Compound & System & Method & Remark & Result \\
\hline
amorphous 3:1:1 indium-gallium-zinc oxide & O atom (bonded to 1 In, 2 Ga and 1 Zn at 1.86 to 2.50 Å), defect-free quenched configuration #8 & HSE06 on r²SCAN geometries & such values missed their lab check; a learned potential made the glass & ¹⁷O C_Q 2.82 MHz \\
amorphous ternary oxide containing indium and zinc in a mole ratio of 5 to 1 & O atom (bonded to 3 In and 1 Zn; 2.70 Å from the defect) at an O vacancy holding one H (charge -1; as H on metal; the missing O was bonded to 4 In; nearest metals In at 2.0 Å, In at 2.2 Å, In at 2.3 Å, In at 2.4 Å and Zn at 3.3 Å) & LAK on r²SCAN geometries & such values missed their lab check; a learned potential made the glass; it may ionize in a larger cell; metals trap two of the electrons, and in HSE06 such forms are almost never as stable as charge +1; the sign means little, as η is near 1 & ¹⁷O C_Q 1.89 MHz \\
amorphous In2O3 & O atom (bonded to 4 In; 3.03 Å from the defect) at an O vacancy holding one H (charge -1; as H on metal; the missing O was bonded to 4 In; nearest metals In at 1.9 Å, In at 2.2 Å, In at 2.4 Å, In at 2.4 Å and In at 3.4 Å) & HSE06 on r²SCAN geometries & such values missed their lab check; a learned potential made the glass; it may ionize in a larger cell; metals trap two of the electrons, and in HSE06 such forms are almost never as stable as charge +1; includes a lasting rearrangement of the glass & ¹⁷O C_Q -1.88 MHz \\
amorphous 2:3:1 indium-gallium-zinc oxide & O atom (bonded to 3 Ga; to 1 In and 3 Ga without the defect; 3.11 Å from the defect) at an O vacancy holding one H (charge -1; as H on metal; the missing O was bonded to 2 In, 1 Ga and 1 Zn; nearest metals In at 1.7 Å, Zn at 2.2 Å, Ga at 2.3 Å, In at 3.1 Å and Ga at 3.4 Å) & r2SCAN & such values missed their lab check; a learned potential made the glass; it may ionize in a larger cell; metals trap two of the electrons, and in HSE06 such forms are almost never as stable as charge +1 & ¹⁷O C_Q 4.21 MHz; η_Q 0.37 \\
amorphous ternary oxide containing gallium and zinc in a mole ratio of 1 to 1 & O atom (bonded to 2 Ga and 1 Zn; 3.90 Å from the defect) at an O vacancy holding one H (charge +1; as H on metal; the missing O was bonded to 2 Ga and 1 Zn; nearest metals Zn at 1.9 Å, Ga at 2.0 Å, Ga at 3.1 Å, Zn at 3.3 Å and Zn at 3.5 Å) & r2SCAN & such values missed their lab check; a learned potential made the glass & ¹⁷O C_Q 4.98 MHz; η_Q 0.50 \\
amorphous ternary oxide containing indium and zinc in a mole ratio of 2 to 1 & O atom (bonded to 3 In; 3.09 Å from the defect) at an O vacancy holding one H (charge +1; as H on metal; the missing O was bonded to 4 In; nearest metals In at 2.1 Å, In at 2.2 Å, In at 2.4 Å, In at 2.8 Å and Zn at 3.7 Å) & LAK on r²SCAN geometries & such values missed their lab check; a learned potential made the glass; the structure isn't a minimum in HSE06 & ¹⁷O C_Q 4.14 MHz \\
amorphous ternary oxide containing indium and gallium in a mole ratio of 3 to 1 & O atom (bonded to 1 In and 2 Ga; 2.91 Å from the defect) at an O vacancy (charge +2; the missing O was bonded to 3 In and 1 Ga; nearest metals In at 2.1 Å, Ga at 2.4 Å, In at 2.5 Å, In at 2.7 Å and Ga at 3.3 Å) & LAK on r²SCAN geometries & such values missed their lab check; a learned potential made the glass; the sign means little, as η is near 1 & ¹⁷O C_Q 4.31 MHz \\
amorphous ternary oxide containing indium and gallium in a mole ratio of 1 to 1 & O atom (bonded to 2 In and 1 Ga; 2.71 Å from the defect) at an O vacancy holding one H (charge +1; as H on metal; the missing O was bonded to 3 In and 1 Ga; nearest metals In at 2.0 Å, In at 2.1 Å, Ga at 2.4 Å, In at 2.6 Å and In at 3.8 Å) & HSE06 on r²SCAN geometries & such values missed their lab check; a learned potential made the glass & ¹⁷O C_Q 5.66 MHz \\
amorphous In-Ga-Zn oxide (In:Ga:Zn = 3:2:1) & O atom (bonded to 3 In; 3.93 Å from the defect) at an O vacancy with one H 2.0 Å away (charge -1; as H on metal; the missing O was bonded to 3 In and 1 Ga; the metals nearest to the vacant site are Ga at 1.8 Å, In at 1.8 Å, In at 2.2 Å, In at 2.4 Å and Ga at 3.8 Å) & r2SCAN & such values missed their lab check; a learned potential made the glass; it may ionize in a larger cell; metals trap two of the electrons, and in HSE06 such forms are almost never as stable as charge +1 & ¹⁷O C_Q 5.22 MHz; η_Q 0.48 \\
amorphous Ga-Zn oxide (Ga:Zn = 5:1) & O atom (bonded to 2 Ga and 1 Zn; 3.40 Å from the defect) at interstitial H (charge -1; as H on metal; nearest metals Ga at 1.5 Å, Zn at 2.2 Å, Ga at 2.7 Å, Ga at 3.0 Å and Ga at 3.3 Å) & HSE06 on r²SCAN geometries & such values missed their lab check; a learned potential made the glass; usually not the lowest form at this charge; includes a lasting rearrangement of the glass & ¹⁷O C_Q 5.03 MHz \\
amorphous ternary oxide containing indium and gallium in a mole ratio of 1 to 5 & O atom (bonded to 4 Ga; 2.86 Å from the defect) at an O vacancy holding one H (charge +1; as H on metal; the missing O was bonded to 3 Ga; nearest metals Ga at 1.8 Å, Ga at 2.0 Å, Ga at 2.1 Å, Ga at 3.1 Å and Ga at 3.6 Å) & r2SCAN & such values missed their lab check; a learned potential made the glass & ¹⁷O C_Q -5.03 MHz; η_Q 0.60 \\
amorphous 1:4:1 indium-gallium-zinc oxide & O atom (bonded to 2 Ga and 1 Zn; 3.65 Å from the defect) at an O vacancy holding two H (charge 0; as two H on metals; the missing O was bonded to 1 In, 1 Ga and 1 Zn; nearest metals Zn at 2.1 Å, Ga at 2.2 Å, In at 2.6 Å, Ga at 2.8 Å and Zn at 3.1 Å) & r2SCAN & such values missed their lab check; a learned potential made the glass & ¹⁷O C_Q 6.25 MHz; η_Q 0.22 \\
amorphous 2:1:3 indium-gallium-zinc oxide & O atom (bonded to 1 In, 1 Ga and 2 Zn; to 1 In, 1 Ga and 1 Zn without the defect; 2.81 Å from the defect) at an O vacancy holding one H (charge -1; as H on metal; the missing O was bonded to 2 In, 1 Ga and 1 Zn; nearest metals In at 1.8 Å, In at 2.2 Å, Ga at 2.4 Å, Zn at 2.8 Å and Zn at 3.4 Å) & LAK on r²SCAN geometries & such values missed their lab check; a learned potential made the glass; it may ionize in a larger cell; metals trap two of the electrons, and in HSE06 such forms are almost never as stable as charge +1; includes a lasting rearrangement of the glass & ¹⁷O C_Q 3.74 MHz \\
amorphous 2:1:2 indium-gallium-zinc oxide & O atom (bonded to 1 In and 3 Zn; 3.78 Å from the defect) at an O vacancy (charge +2; the missing O was bonded to 2 In, 1 Ga and 1 Zn; nearest metals Ga at 1.6 Å, Zn at 1.9 Å, In at 2.5 Å, In at 2.7 Å and In at 3.3 Å) & r2SCAN & such values missed their lab check; a learned potential made the glass; includes a lasting rearrangement of the glass & ¹⁷O C_Q 1.91 MHz; η_Q 0.71 \\
amorphous In-Ga-Zn oxide (In:Ga:Zn = 1:1:2) & O atom (bonded to 2 In and 1 Ga; 3.91 Å from the defect) at interstitial H (charge -1; as a hydroxyl; nearest metals Ga at 2.3 Å, Zn at 2.4 Å, In at 3.0 Å, Ga at 3.1 Å and In at 3.1 Å) & HSE06 on r²SCAN geometries & such values missed their lab check; a learned potential made the glass; it may ionize in a larger cell; metals trap two of the electrons, and in HSE06 such forms are almost never as stable as charge +1 & ¹⁷O C_Q 6.00 MHz \\
amorphous ternary oxide containing indium and gallium in a mole ratio of 2 to 1 & O atom (bonded to 3 In at 2.04 to 2.31 Å), defect-free quenched configuration #3 & HSE06 on r²SCAN geometries & such values missed their lab check; a learned potential made the glass & ¹⁷O C_Q 5.82 MHz \\